Computed values

crystal; space group; method; volume [Å³ per atom]
Li2CeAs2; P-3m1; PBE; 21.7